1. VCuNa2O4 [Pc]: r²SCAN density 3.49 g/cm³, energy above competing phases 41 meV/atom, cohesive energy 4.77 eV/atom
2. alpha-V2O5: r2SCAN+D4 net magnetic moment 0.00 μB per atom